First-principles data

With PET-OMat-S (machine-learned potential), we obtain for VIr2Co [Pmmn] a bulk modulus of 268 GPa.
With PET-OMAD-S (machine-learned potential), we obtain for intermetallic Rh5Zn4Al [P4/mmm, no. 123] a bulk modulus of 189 GPa.